Computed values

r2SCAN gives an O atom (bonded to 3 Ga; 2.42 Å from the defect) at an O vacancy holding one H (charge -1; as H on metal; the missing O was bonded to 1 In, 2 Ga and 1 Zn; nearest metals Ga at 2.0 Å, Zn at 2.0 Å, Ga at 2.2 Å, In at 2.4 Å and Zn at 3.3 Å) in InGaZnO4 in the amorphous state (remark: not checked against measurements; a learned potential made the glass; it may ionize in a larger cell; metals trap two of the electrons, and in HSE06 such forms are almost never as stable as charge +1; without the cell's charged background, about 0.2 eV higher per unit of positive charge; with the core hole its sign may differ) an initial-state contribution to the O 1s binding energy shift from the average over O atoms in the defect-free film of 0.66 eV and a ΔE_B(O 1s, initial state) with respect to the same site in the defect-free cell of -0.07 eV.